Calculated properties

| Compound | System | Theory | Remark | Result |
|---|---|---|---|---|
| reduced-density amorphous InGaZnO₄ (ρ = 5.24 g cm⁻³) | O atom (bonded to 2 In, 1 Ga and 1 Zn; 2.59 Å from the defect) at an O vacancy holding two H (charge 0; as two H on metals; the missing O was bonded to 2 In and 2 Zn; nearest metals In at 1.9 Å, In at 2.2 Å, Zn at 2.3 Å, Zn at 2.3 Å and Ga at 3.4 Å) | HSE06 on r²SCAN geometries | such values missed their lab check; a learned potential made the glass | ¹⁷O quadrupolar coupling constant C_Q 2.23 MHz |
| amorphous In-Ga-Zn oxide (In:Ga:Zn = 4:2:3) | O atom (bonded to 2 In and 2 Zn; 3.49 Å from the defect) at interstitial H (charge +1; as a hydroxyl; nearest metals Zn at 2.5 Å, In at 2.6 Å, Ga at 2.6 Å, In at 3.3 Å and Ga at 3.4 Å) | r²SCAN | such values missed their lab check; a learned potential made the glass; includes a lasting rearrangement of the glass | ¹⁷O quadrupolar coupling constant C_Q 1.32 MHz; η (EFG) 0.57 |
| a-InZnO (In:Zn = 1:3) | O atom (bonded to 1 In and 3 Zn; 2.63 Å from the defect) at an O vacancy (charge 0; the missing O was bonded to 1 In and 3 Zn; nearest metals Zn at 1.7 Å, Zn at 1.9 Å, In at 2.2 Å, Zn at 2.4 Å and Zn at 3.1 Å) | HSE06 on r²SCAN geometries | such values missed their lab check; a learned potential made the glass; it may ionize in a larger cell | ¹⁷O quadrupolar coupling constant C_Q 4.92 MHz |
| amorphous 1:4:1 indium-gallium-zinc oxide | O atom (bonded to 3 Ga; 2.63 Å from the defect) at interstitial H (charge -1; as a hydroxyl; nearest metals Ga at 2.4 Å, Zn at 2.5 Å, Zn at 2.5 Å, Ga at 2.8 Å and In at 3.0 Å) | HSE06 on r²SCAN geometries | such values missed their lab check; a learned potential made the glass; it may ionize in a larger cell; metals trap two of the electrons, and in HSE06 such forms are almost never as stable as charge +1 | ¹⁷O quadrupolar coupling constant C_Q 4.76 MHz |